Simulation summary

With LDA on r2SCAN+rVV10 geometries, we obtain for the 180° (010) wall between ferroelectric domains of Pca21 orthorhombic Hf0.929La0.036Ta0.036O2 (opposite tetragonal pattern on the two sides, polar layers in registry, local Pbca structure, one random alloy configuration, 168-site supercell) (remark: not checked against measurements; its three steps pass no Ta) a mean barrier for the wall to move one step, held flat (with oxygen crossing the cation plane) of 292 mJ/m². Calculations on the 180° (010) wall between ferroelectric domains of Pca21 orthorhombic Hf0.929Y0.036Nb0.036O2 (opposite tetragonal pattern on the two sides, polar layers in registry, local Pbca structure, one random alloy configuration, 168-site supercell) with LDA on r2SCAN+rVV10 geometries (remark: not checked against measurements; its three steps pass no Nb) yield a mean barrier for the wall to move one step, held flat (with oxygen crossing the cation plane) of 296 mJ/m².